Simulation summary

[r2SCAN meta-GGA] Y2Ir5B4 [No. 69], (001)-oriented surface, top layer YB2, then 2 Ir: WF = 3.1 eV
[r²SCAN+rVV10] Hg5Se4S [R3m], (10-11) surface, ending in half a plane of Hg over Se, Hg, Se, Hg and S: average surface energy of the two slab faces = 0.38 J m⁻², average tensile surface stress (τ11 + τ22)/2 = 0.2 N/m
[r2SCAN meta-GGA] marcasite LiO2 [Pnnm], (001) surface, ending in half a plane of LiO2 over LiO2: surface energy = 0.4 J m⁻²
[r²SCAN+rVV10] Pb0.629Cd0.371Te [Fm-3m], random alloy (remark: The semilocal gap was 0.11 eV narrower at other k-points than at the end members' valleys, so the gap is too wide by about that): atomic volume = 32 Å3/atom